DFT results

(101)-oriented alpha-cristobalite SiO2 with 4.9 Q3 Si-OH surface sites per nm², band of the Si-O stretch of OH bonded to Hf and Si (one mode per cell) at the reacting site after the step Hf-O-H* + Hf(NMe2)4 → Hf-O-Hf(NMe2)3* + HNMe2 (earlier: HfCl4 binds at O-H and loses Cl as HCl, then H2O replaces the grafted group's Cl with OH, releasing HCl (three times)), 1.6 nm² cell
functional: rev-vdW-DF2
remark: not checked against measurements; the product may have lower forms
infrared intensity (per cell, field normal to the surface): 17 km/mol

amorphous InGaZnO4 with 6.9 OH per nm², band of the Ga-O stretch of OH bonded to Ga (the lower in wavenumber of 2 such; one mode per cell) at the reacting site before the step O-H* + TiCl4 → O-TiCl3* + HCl, 1.2 nm² cell
functional: DFT (PBEsol)
remark: not checked against measurements; one small patch, and a learned potential made the glass
infrared intensity (per cell, field normal to the surface): 32 km/mol

clean 2×1-reconstructed Si(001) surface, band of the antisymmetric Sn-H stretch of SnH2 bonded to Ge (one mode per cell) at the reacting site after the step SnH4(g) → SnH3* + H* (at neighbouring atoms of two dimers in one row (bare Si and bare Ge)), 2.4 nm² cell
functional: r2SCAN+rVV10
remark: not checked against measurements; the product may have lower forms
infrared intensity (per cell, field normal to the surface): 4.2 km/mol